{"formula": "monoclinic ZrO2", "sg": "P21/c", "case": "complex formed by a fluorine-on-oxygen substitution and a gallium-on-zirconium substitution, charge -2, on the O site with 3 Zr at 2.05 to 2.16 Å", "xc": "r2SCAN meta-GGA", "Bader charge of one Zr atom 3.1 Å from the defect center [e]": 2.66, "Bader charge of one O atom 3.2 Å from the defect center (lower value of the 2 types at that distance) [e]": -1.37, "partial charge q from Bader analysis of one O atom 3.2 Å away from the defect center, the higher in signed value of 2 types there [e]": -1.31, "Bader charge of one Zr atom 3.3 Å from the defect center [e]": 2.64, "mean Bader charge per atom for 2 O atoms lying 3.5 Å from the defect center [e]": -1.35, "Bader charge of one Zr atom 3.5 Å from the defect center [e]": 2.63}
{"formula": "additional zirconium atom in the amorphous Ir45Ta55 matrix", "case": "relaxed from the largest voids, mean over sites", "xc": "r2SCAN meta-GGA", "remark": "a learned potential made the glass", "Bader effective charge of Zr at the easiest hop's saddle, positive for electron loss [e]": 1.44, "Bader volume of Zr at the saddle point of the lowest-barrier hop [Å³]": 13.5, "Zr magnetic moment at the saddle point of the easiest hop [μ_B]": 0, "Zr nearest-neighbor distance in the transition state of the easiest hop [Å]": 2.60}